* wurtzite AlN [P63mc], Co on Al's site, charge +1, spin 5/2, about C3v symmetry, nucleus: N with 4 Al at 1.89 Å, 4.74 Å from the atom with the most spin, mean of 9 alike: PBEsol on HSE06 geometries ¹⁴N Fermi contact hyperfine constant 0.28 MHz, ¹⁴N dipolar HFCC A_dip (A∥ = A_iso + 2A_dip) 0.22 MHz, e²Qq/h (¹⁴N) 0.12 MHz, ∫(ρ↑ − ρ↓) dV over the atom's Voronoi cell 0.016 electrons
* hexagonal GaN, F interstitial adjacent to Fe at the Ga position, charge -1, spin 5/2, about Cs symmetry, nucleus: N with 3 Ga at 1.90 to 1.99 Å and 1 Fe at 2.04 Å, 2.04 Å from the atom with the most spin, mean of 2 alike: DD-PBE0 on HSE06 geometries ¹⁴N Fermi contact hyperfine constant 5.72 MHz, ¹⁴N dipolar HFCC A_dip (A∥ = A_iso + 2A_dip) 1.39 MHz, e²Qq/h (¹⁴N) -0.96 MHz, ∫(ρ↑ − ρ↓) dV over the atom's Voronoi cell 0.166 electrons
* orthorhombic Si₂N₂O [Cmc2₁], antisite N on the O sublattice adjacent to Al at the Si position, charge 0, spin 1, about C1 symmetry, nucleus: N with 3 Si at 1.70 to 1.73 Å, 2.71 Å from the atom with the most spin: DD-PBE0 on HSE06 geometries ¹⁴N Fermi contact hyperfine constant 3.41 MHz, ¹⁴N dipolar HFCC A_dip (A∥ = A_iso + 2A_dip) 1.52 MHz, e²Qq/h (¹⁴N) -1.98 MHz, ∫(ρ↑ − ρ↓) dV over the atom's Voronoi cell 0.051 electrons
* cubic BN [F4̄3m], Mg at the B position, charge 0, spin 1/2, about C3v symmetry, nucleus: N with 4 B at 1.56 Å, 4.85 Å from the atom with the most spin, mean of 3 alike: r²SCAN on HSE06 geometries (remark: in a test radical the isotropic part was over 25% off the all-electron value) ¹⁴N Fermi contact hyperfine constant 1.20 MHz, ¹⁴N dipolar HFCC A_dip (A∥ = A_iso + 2A_dip) 0.88 MHz
* β-Si₃N₄, Tc at the Si position, charge 0, spin 1/2, about Cs symmetry, nucleus: N with 2 Si at 1.71 Å and 1 Tc at 2.02 Å, 2.02 Å from the atom with the most spin: PBEsol on HSE06 geometries ¹⁴N Fermi contact hyperfine constant -4.58 MHz, ¹⁴N dipolar HFCC A_dip (A∥ = A_iso + 2A_dip) 0.90 MHz, e²Qq/h (¹⁴N) -2.20 MHz, ∫(ρ↑ − ρ↓) dV over the atom's Voronoi cell 0.028 electrons